First-principles data

When unstrained GeBiSbTe4 (trigonal, R-3m) is measured, the band gap is 0.2 eV. DFT (LDA) gives GeBiSbTe4 [R-3m] (+1% uniaxial strain along [1-100]) a theoretical E_gap of 0.34 eV.

PET-OMat-S (machine-learned potential) predicts that InGa3P3Sb [Pmm2] (-2.4% uniaxial strain along [100]) has a V/N of 23.8 Å3/atom.

PBE+D3(BJ) predicts that AlGa3P4 [P-43m] (-3% biaxial strain in the (001) plane) has a total energy per atom referenced to zero strain of 16.61 meV/atom and an average in-plane stress (tensile positive) of -4.411 GPa.

PET-OMat-S (machine-learned potential) predicts that LaAu3GeAl [P2/m] has a lowest Γ-point phonon frequency excluding acoustic modes (imaginary reported as negative) of -28.55 1/cm.